Simulation summary

monoclinic BaNi2Sn2 (space group P21/m) by DFT (PBE) -> average volume per atom 22.3 Å^3/atom